Q: What does optB88-vdW//rev-vdW-DF2 give for cyclo[CH(SiI<sub>2</sub>)CHCHCHCH](ads) → C5H5(ads) + SiI<sub>2</sub>(ads) over Si-terminated CoSi<sub>2</sub> (111) (remark: the same calculation in rev-vdW-DF2 missed its lab check)?
A: The energy barrier for the surface reaction from the adsorbed initial state is 0.52 eV.

Q: What does RPBE//rev-vdW-DF2 give for *SiCl<sub>2</sub>I<sub>2</sub> → *SiCl<sub>2</sub>I + *I on the Ni/Si-terminated NiSi(111) facet (remark: the reactant is unbound in this method, so this means little)?
A: The energy barrier for the surface reaction from the adsorbed initial state is 0.23 eV.

Task: estimate the rev-vdW-DF2 result for the reaction Mo(CH2CHCH2)(CO)* → Mo(CO)* + CH2CHCH2* on Mo(321) (remark: this method missed its lab check).
Answer: energy barrier for the surface reaction from the adsorbed initial state 0.57 eV

Task: estimate the rev-vdW-DF2 result for the reaction Al(EtCp)(CH3)2* → Al(CH3)2* + (EtCp)* on Al/Co-terminated CoAl(110) (remark: this method missed its lab check; only an estimate, as no saddle converged).
Answer: energy barrier for the surface reaction from the adsorbed initial state 0.26 eV and E<sub>a</sub>,app (from the gas-phase reactant) -2.42 eV

Q: What does RPBE//rev-vdW-DF2 give for the reaction MoCl* → Mo* + Cl* on Mo/Si-terminated tetragonal MoSi2(110)?
A: The energy barrier for the surface reaction from the adsorbed initial state is 1.07 eV.

Task: estimate the rev-vdW-DF2 result for IrF<sub>6</sub>* dissociation to IrF<sub>5</sub>* + F* on NH/Ir(111) with 5.8 NH species/nm² (cell cross-section 1.03 nm^2) (remark: this method missed its lab check on clean surfaces' barriers; the layer rearranges into a higher form than its reference, and a lower one may exist).
Answer: energy barrier for the surface reaction from the adsorbed initial state 0.51 eV, E<sub>a</sub>,app (from the gas-phase reactant) -2.78 eV and transition-state destabilisation relative to the clean surface, both energies referenced to the gas (positive = less stable) -0.61 eV

Task: estimate the r2SCAN+rVV10//rev-vdW-DF2 result for the dissociation of CoO(acac)* into Co(acac)* and O* on Co(0001) (acac: acetylacetonate) (remark: the same calculation in rev-vdW-DF2 missed its lab check; the saddle has no imaginary mode on a rigid slab).
Answer: energy barrier for the surface reaction from the adsorbed initial state 0.42 eV

Q: What does r2SCAN+rVV10//rev-vdW-DF2 give for scission of surface-bound CCHCCHCO into surface-bound CHCCHC and CO on Rh(111) (remark: the same calculation in rev-vdW-DF2 missed its lab check; the slab's lower magnetic state isn't used)?
A: The energy barrier for the surface reaction from the adsorbed initial state is 0.93 eV.

Task: estimate the rev-vdW-DF2 result for the reaction CH3CC* → CH2CC* + H* on Al/Sc-terminated Al3Sc(111) (remark: this method missed its lab check).
Answer: energy barrier for the surface reaction from the adsorbed initial state 0.96 eV

Task: estimate the rev-vdW-DF2 result for the reaction Ru(chd)* → Ru* + chd* on Ru(10-15) (chd: 1,3-cyclohexadiene) (remark: this method missed its lab check).
Answer: energy barrier for the surface reaction from the adsorbed initial state 0.58 eV

Q: What does RPBE//rev-vdW-DF2 give for the reaction Mo((CH3)3CN)2(N(CH3)2)(NH)* → Mo((CH3)3CN)2(HN(CH3)2)N* on Mo/N-terminated β-Mo2N(001) (remark: the program warned about an electronic state; a much lower path may exist)?
A: The energy barrier for the surface reaction from the adsorbed initial state is 1.68 eV.

Q: What does r2SCAN+rVV10//rev-vdW-DF2 give for the CH<sub>3</sub>CH(CH<sub>2</sub>)CH<sub>3</sub> detachment step on Al–Ni-terminated NiAl(110) (Al(CH<sub>3</sub>CH(CH<sub>2</sub>)CH<sub>3</sub>)2(acac)* → Al(CH<sub>3</sub>CH(CH<sub>2</sub>)CH<sub>3</sub>)(acac)* + CH<sub>3</sub>CH(CH<sub>2</sub>)CH<sub>3</sub>*) (acac: acetylacetonate) (remark: the same calculation in rev-vdW-DF2 missed its lab check)?
A: The energy barrier for the surface reaction from the adsorbed initial state is 0.80 eV and the E<sub>a</sub>,app (from the gas-phase reactant) is -0.66 eV.